Calculated properties

## monoclinic ordered Hf0.5Ti0.5NBr0.25Cl0.75 [Pm]
SevenNet-0+D3(BJ) (machine-learned potential) results
incompressibility: 38 GPa

## orthorhombic CdZrNi2In [Cmmm]
PET-OMat-S (machine-learned potential) results
incompressibility: 104 GPa